monoclinic hafnium oxide, complex of a Sc-on-Hf substitution and Li in an interstitial position by HSE06 (remark: some electrons of Sc_Hf–Li_i(-1) may be the host's own; some electrons of Li_i(-1) may be the host's own) => pair binding energy for n-type limit, EF = Ec (positive if bound) 0.05 eV